DFT results

monoclinic hafnia (space group No. 14), Y_Hf-V_O pair, on the O site with 3 Hf neighbours at a mean 2.08 Å, net spin 0 μB at charge -1 and 1 μB at charge -2 by HISS (remark: the pair isn't bound at some charges; such barriers missed their lab check, and real ones can be far lower) => classical e⁻ capture barrier (CCD curve crossing, q_initial = -1) 0.11 eV
4H-SiC (space group P63mc), Mg on Si's site next to Si on C's site, on the quasi-cubic site of C and the quasi-cubic site of Si, net spin 1 μB at charge +1 and 0 μB at charge 0, in a metastable form at charge +1 by DD-r²SCAN (remark: one charge is never the lowest (negative U); such barriers missed their lab check, and real ones can be far lower) => Eb,p (classical, CC diagram, q = 0 before capture) 0.16 eV, Marcus activation energy for hole capture by the defect in charge state 0 0.13 eV
α-Al2O3 (space group R-3c), Mg on Al's site, net spin 2 μB at charge +1 and 1 μB at charge 0 by HISS (remark: such barriers missed their lab check, and real ones can be far lower) => Eb,p (classical, CC diagram, q = 0 before capture) 0.13 eV
rock-salt magnesium oxide, point defect V_Mg, net spin 1 μB at charge -1 and 0 μB at charge -2 by HISS (remark: the carrier changes its orbital on the way; from an extrapolated curve; such barriers missed their lab check, and real ones can be far lower) => Eb,p (classical, CC diagram, q = -2 before capture) 0.00 eV
diamond cubic silicon, Au_Si-Sn_Si pair, net spin 2 μB at charge +1 and 1 μB at charge 0 by DD-r²SCAN (remark: the spin is unsure; the carrier changes its orbital on the way; from an extrapolated curve; such barriers missed their lab check, and real ones can be far lower) => Eb,p (classical, CC diagram, q = 0 before capture) 0.07 eV
wurtzite aluminum nitride, point defect Sb_N, net spin 1 μB at charge +5 and 0 μB at charge +4, in a metastable form at charge +4 by DD-r²SCAN (remark: one charge is never the lowest (negative U); the spin is unsure; an unsure charge correction; one vibration describes it poorly; such barriers missed their lab check, and real ones can be far lower) => Eb,p (classical, CC diagram, q = +4 before capture) 0.00 eV, Marcus activation energy for hole capture by the defect in charge state +4 0.00 eV
α-quartz SiO2 (space group P3221), C on Si's site next to interstitial H, net spin 1 μB at charge 0 and 0 μB at charge -1, in a metastable form at charge 0 by HISS (remark: one charge is never the lowest (negative U); such barriers missed their lab check, and real ones can be far lower) => classical e⁻ capture barrier (CCD curve crossing, q_initial = 0) 0.05 eV, Marcus barrier for electron capture in charge state 0 0.05 eV
monoclinic gallium(III) oxide, H_i-O_i pair, net spin 1 μB at charge 0 and 0 μB at charge -1, in a metastable form at charge 0 by r2SCAN (remark: one charge is never the lowest (negative U); such barriers missed their lab check, and real ones can be far lower) => classical e⁻ capture barrier (CCD curve crossing, q_initial = 0) 0.00 eV
zinc-blende gallium arsenide, Zn_Ga-V_Ga pair, net spin 1 μB at charge -1 and 0 μB at charge -2 by DD-r²SCAN (remark: the same atoms are lower as another defect; the spin is unsure; the pair isn't bound at some charges; from an extrapolated curve; such barriers missed their lab check, and real ones can be far lower) => classical e⁻ capture barrier (CCD curve crossing, q_initial = -1) 0.33 eV, Marcus barrier for electron capture in charge state -1 0.53 eV, Marcus activation energy for hole capture by the defect in charge state -2 0.16 eV
InGaZnO4 (space group P2/m), N on O's site next to Zn on Ga's site, with its cations ordered, on the O site with 1 Ga + 3 In neighbours at a mean 2.15 Å, net spin 1 μB at charge +3 and 2 μB at charge +2, in a metastable form at charge +2 by HSE06 (remark: it has rearranged away from the named sites; an unsure charge correction; such barriers missed their lab check, and real ones can be far lower) => Eb,p (classical, CC diagram, q = +2 before capture) 0.71 eV
HZO (space group No. 7), point defect Rh_Hf, net spin 1 μB at charge -2 and 0 μB at charge -3, in a metastable form at charge -3 by HISS (remark: a lower electronic state was found; one vibration describes it poorly; such barriers missed their lab check, and real ones can be far lower) => classical e⁻ capture barrier (CCD curve crossing, q_initial = -2) 0.04 eV, Marcus barrier for electron capture in charge state -2 0.03 eV
rutile GeO2 (space group P42/mnm), Ta on Ge's site, net spin 0 μB at charge +1 and 1 μB at charge 0 by HISS (remark: such barriers missed their lab check, and real ones can be far lower) => classical e⁻ capture barrier (CCD curve crossing, q_initial = +1) 0.00 eV, Marcus barrier for electron capture in charge state +1 0.00 eV
bixbyite In2O3 (space group Ia-3), As on O's site, net spin 1 μB at charge +4 and 0 μB at charge +3 by HISS (remark: it has rearranged away from the named sites; one charge is never the lowest (negative U); from an extrapolated curve; such barriers missed their lab check, and real ones can be far lower) => classical e⁻ capture barrier (CCD curve crossing, q_initial = +4) 0.06 eV
wurtzite gallium nitride (space group No. 186), In_Ga-H_i pair, net spin 1 μB at charge 0 and 0 μB at charge -1, in a metastable form at charge 0 by r2SCAN (remark: one charge is never the lowest (negative U); the pair isn't bound at some charges; such barriers missed their lab check, and real ones can be far lower) => classical e⁻ capture barrier (CCD curve crossing, q_initial = 0) 0.01 eV, Marcus barrier for electron capture in charge state 0 0.02 eV, Marcus activation energy for hole capture by the defect in charge state -1 0.14 eV
cubic Y2O3 (space group Ia-3), Mn on Y's site, on the Y site with 6 O neighbours at a mean 2.28 Å, net spin 4 μB at charge 0 and 5 μB at charge -1 by HSE06 (remark: the carrier changes its orbital on the way; such barriers missed their lab check, and real ones can be far lower) => classical e⁻ capture barrier (CCD curve crossing, q_initial = 0) 0.19 eV, Marcus barrier for electron capture in charge state 0 0.21 eV
ZrSiO4 (space group I41/amd), interstitial H, net spin 0 μB at charge +1 and 1 μB at charge 0 by HISS (remark: one charge is never the lowest (negative U); from an extrapolated curve; such barriers missed their lab check, and real ones can be far lower) => classical e⁻ capture barrier (CCD curve crossing, q_initial = +1) 0.00 eV